{"compound": "AgInSn2", "space_group": "P4/mmm, No. 123", "system": "shear strain of +4.5% between the [100] and [001] directions", "method": "AM05", "minimum optical phonon frequency ω_min at the Γ point (imaginary modes negative) [1/cm]": 24.73}
{"compound": "Ag2HgSiSeTe3", "space_group": "Cm, No. 8", "method": "LDA", "minimum optical phonon frequency ω_min at the Γ point (imaginary modes negative) [1/cm]": 22.26}
{"compound": "InAl4PAs4", "space_group": "R3m, No. 160", "system": "biaxial ε_∥ = +3%, (0001) plane", "method": "PBEsol", "minimum optical phonon frequency ω_min at the Γ point (imaginary modes negative) [1/cm]": 42.42, "average lattice thermal conductivity at 300 K [W/mK]": 19.08, "κ_L (⊥ c, 300 K) [W/mK]": 24.60, "κ_l,avg (300 K, no isotope scattering) [W/mK]": 19.09}
{"compound": "K2MoOBr5", "space_group": "I4mm, No. 107", "method": "HSE06", "minimum optical phonon frequency ω_min at the Γ point (imaginary modes negative) [1/cm]": -31.99}
{"compound": "Ta4Mo3", "space_group": "I4/mmm, No. 139", "method": "HSE06", "minimum optical phonon frequency ω_min at the Γ point (imaginary modes negative) [1/cm]": 31.85}
{"compound": "BSeCl", "space_group": "Amm2, No. 38", "system": "-1% axial strain in the [010] direction", "method": "rVV10", "minimum optical phonon frequency ω_min at the Γ point (imaginary modes negative) [1/cm]": 75.33}
{"compound": "La2CdAl7", "space_group": "P4mm, No. 99", "method": "HSE06", "minimum optical phonon frequency ω_min at the Γ point (imaginary modes negative) [1/cm]": 30.48}
{"compound": "RbScO2", "space_group": "P63/mmc, No. 194", "system": "+1% axial strain in the [1-100] direction", "method": "PBEsol", "minimum optical phonon frequency ω_min at the Γ point (imaginary modes negative) [1/cm]": 69.68, "average ε_∞": 4.123, "directionally averaged long-wavelength refractive index": 2.031}
{"compound": "PdNiSn4", "space_group": "P4/mmm, No. 123", "system": "external pressure of 2 GPa", "method": "PET-OMat-S (machine-learned potential)", "minimum optical phonon frequency ω_min at the Γ point (imaginary modes negative) [1/cm]": 53.50}
{"compound": "In2Ga2BAs5", "space_group": "I-4m2, No. 119", "system": "+4.5% axial strain in the [110] direction", "method": "GAM", "minimum optical phonon frequency ω_min at the Γ point (imaginary modes negative) [1/cm]": 44.61}
{"compound": "BaSi2", "space_group": "P6/mmm, No. 191", "system": "+0.5% axial strain in the [11-20] direction", "method": "LDA", "minimum optical phonon frequency ω_min at the Γ point (imaginary modes negative) [1/cm]": -82.25}
{"compound": "cubic SrFeO3", "system": "+4.5% [001] uniaxial strain, lateral dimensions fixed", "method": "HSE06", "minimum optical phonon frequency ω_min at the Γ point (imaginary modes negative) [1/cm]": 93.66}